crystal  symmetry  case  method  isotropic average of the lattice thermal conductivity κl at room temperature from MLP-based BTE calculations [W/(m K)]  lattice thermal conductivity along the most conductive direction at room temperature from the Boltzmann transport equation with a machine-learned potential [W/(m K)]  LTC in the most thermally resistive direction at room temperature from the phonon Boltzmann equation with MLIP force constants [W/(m K)]  κL anisotropy (max/min) at room temperature from the phonon BTE with an ML potential  mean phonon thermal conductivity κph at room temperature for isotopically pure material (Boltzmann transport, machine-learned force field) [W/(m K)]  mean ratio of phonon linewidth to phonon frequency at room temperature from the Boltzmann equation with MLIP force constants [%]
AgKO2  No. 63  temperature: 300  Boltzmann equation in PET-MAD, on a structure that the potential relaxed and DFT didn't  4.84  10.88  1.36  7.98  4.88  3.0